Calculated properties

r²SCAN predicts that H(i) diffusion in tantalum mononitride (TaN) (space group P-62m, hexagonal) (H at the maximum of the energy profile for [001] diffusion, neighboring 1 N) has a q_Bader(H) of 0.32 e and a H Bader volume of 1.7 Å³.

r²SCAN gives single hydrogen atom at an oxygen vacancy site in amorphous In-Ga-Zn oxide, cation ratio In:Ga:Zn = 1:2:1 (0 charge state, H–Zn and H–In bond lengths 1.68 and 1.82 Å, shortest H···O distance 2.45 Å) (remark: a learned potential made the glass) a QB(H) of -0.41 e.

r²SCAN predicts that a H interstitial defect (H(i)) in Ti2AlC (space group P6_3/mmc, hexagonal) (other low-energy H position, 3 Al + 2 Ti coordination, distance to nearest ideal Al site 1.76 Å) has a q_Bader(H) of -0.93 e and a H Bader volume of 8.1 Å³.

r²SCAN gives an O vacancy holding one H in amorphous Ga-Zn oxide (Ga:Zn = 1:5) (charge 0, with H bonded to Zn at 1.71 Å, Zn at 1.72 Å, and 2.60 Å from the nearest O) (remark: a learned potential made the glass) a QB(H) of -0.47 e.

r²SCAN gives an O vacancy holding one H in amorphous In-Ga-Zn oxide (In:Ga:Zn = 3:1:1) (charge 0, with H bonded to Zn at 1.66 Å, In at 2.15 Å, In at 2.36 Å, and 2.42 Å from the nearest O) (remark: a learned potential made the glass) a QB(H) of -0.46 e.

r²SCAN predicts that one hydrogen atom introduced into the amorphous WSi2 structure (in one cell, at the most stable site, with nearby atoms W 1.78, Si 1.79, Si 2.55 Å away) (remark: a learned potential made the glass) has a partial charge on hydrogen from Bader analysis of -0.49 e, a rough estimate of the partial volume of hydrogen of 1.8 Å³ and a maximum atomic displacement in the host (occurring for Si) of 1.11 Å.

r²SCAN predicts that an O vacancy holding one H in amorphous InGaZnO4 (charge 0, with H bonded to In at 1.80 Å, In at 2.30 Å, and 2.65 Å from the nearest O) (remark: a learned potential made the glass) has a QB(H) of -0.45 e.

r²SCAN gives the bound vacancy–hydrogen pair in molybdenum (Mo) (space group Im-3m, cubic) (H in 5-fold Mo coordination) a q_Bader(H) of -0.40 e and a H Bader volume of 5.2 Å³.